Al3GaN2P2 in Cmm2 was studied in PBEsol, where its polycrystalline longitudinal sound velocity equals 7.808 km/s, its S-wave velocity of the polycrystalline material equals 4.285 km/s and its Debye temperature from elastic wave velocities equals 577.6 K.